Crystal	Symmetry	System	Method	Remark	Result
Hf2Ti2BiSb (hafnium titanium bismuth antimonide)	I4mm, tetragonal	-	SevenNet-0 (machine-learned potential)	-	ΔE_f -0.38 eV/atom
RbCrI3 (rubidium chromium iodide)	C2/m, monoclinic	↑↓↑↓ spin stacking of (001) planes	GGA-PBEsol	-	highest spin moment of any atom 3.551 μB; energy difference ΔE relative to the ferromagnetically initialised solution 2.84 meV per Cr atom
Sc4Ag2ZnAl intermetallic	R-3m, rhombohedral	-	HSE	-	computed electronic band gap 0.00 eV
Nb3WCo2Si4 (niobium tungsten cobalt silicide)	C2, monoclinic	-	r²SCAN	-	density 8.387 g cm⁻³; mean nearest-neighbour (NN) spacing 2.378 angstrom; lattice parameter a 6.138 angstrom; unit cell dimension b 7.692 angstrom; unit cell dimension c 6.136 angstrom; conventional unit-cell parameter β 108.8 °
ordered BaCd0.5Zn0.5OS	P3m1, trigonal	-	rVV10	-	incompressibility 57 GPa
Ru3RhPt2	P3m1	-	r²SCAN	-	lattice parameter a 2.717 angstrom; unit cell dimension c 13.31 angstrom; density 15.54 g cm⁻³; mean nearest-neighbour (NN) spacing 2.648 angstrom
Nb7Co6	R-3m	+0.5% uniaxial strain along [11-20]	r²SCAN	-	density of electronic states g(E) within roughly 0.4 eV on either side of the Fermi level 1.007 states/eV per atom; strain energy per atom 0.248 meV atom⁻¹; axial stress under uniaxial loading (tensile positive) 1.539 GPa
Pb6CdTe7 (lead cadmium telluride)	I4/mmm, tetragonal	-	r²SCAN+rVV10	doubtful: it includes the strain energy of another functional's geometry	ΔE_f -0.47 eV/atom